Within r2SCAN meta-GGA, Ti3TaN in Pm-3m is found to have an average volume per atom of 14.4 A^3/atom. Within r2SCAN meta-GGA, the (110) surface of CdIn2GeN4 in Pmn21 is found to have a surface energy per unit area of 1.40 J/m^2. Within r2SCAN+rVV10, WC(10-10) [P-6m2] deposited on Nb3Au(110) [Pm-3n] is found to have an interface separation energy of 5.57 J/m^2, a shortest distance across the interface of 2.04 Å and a work function difference (WC minus Nb3Au) of 1.27 eV. Within r2SCAN+rVV10, Fm-3m CaS(100) on P63/mmc SrIn2P2(10-12) is found to have an interface separation energy of 0.788 J/m^2, a shortest distance across the interface of 2.17 Å and an interface dipole of -1.74 eV. ZnTe(110) [F-43m] deposited on CsF(110) [Fm-3m], lattice match 3 was studied in r2SCAN+rVV10, where its interface separation energy equals 0.503 J/m^2, its shortest distance across the interface equals 2.03 Å and its interface dipole equals 3.59 eV. ZnS(110) [F-43m] covered by HfH2(112) [I4/mmm], lattice match 2 was studied in r2SCAN+rVV10 with HSE06 band edges (remark: this method failed a lab check: a barrier's change between two metals on one substrate), where its n-type Schottky barrier equals 1.39 eV and its p-type Schottky barrier equals 2.01 eV. Within r2SCAN+rVV10, TiN(100) [Fm-3m] deposited on Ni3P(110) [I-4] is found to have an interface separation energy of 2.48 J/m^2, a shortest distance across the interface of 1.96 Å and a work function difference (TiN minus Ni3P) of -2.04 eV. KMgF3(100) [Pm-3m] deposited on BaTiO3(100) [Amm2] was studied in r2SCAN+rVV10, where its interface separation energy equals 1.89 J/m^2, its shortest distance across the interface equals 2.02 Å and its interface dipole equals 1.53 eV. Within HSE06 hybrid DFT, ordered Mg0.5Zn0.5InNS in Pca2_1 is found to have a theoretical Eg of 1.63 eV. Fm-3m Ir2P(111) on Cmcm BaCu4S3(010) was studied in r2SCAN+rVV10 with HSE06 band edges (remark: this method failed a lab check: a barrier's change between two metals on one substrate), where its n-type Schottky barrier equals 0.171 eV and its p-type Schottky barrier equals 0.695 eV. I4/mcm TiSb2(101) on Fm-3m CaO(100) was studied in r2SCAN+rVV10 with HSE06 band edges (remark: this method failed a lab check: a barrier's change between two metals on one substrate), where its n-type Schottky barrier equals 1.86 eV and its p-type Schottky barrier equals 3.45 eV. Hf4Nb2ZnB10 in R-3m (partner: Cu(111)) was studied in r2SCAN+rVV10, where its DFT (r2SCAN+rVV10) work of adhesion to the copper (111) surface equals 4.31 J/m^2 and its adhesion-to-cohesion ratio for contact with copper (111) at the r²SCAN-rVV10 level equals 1.16.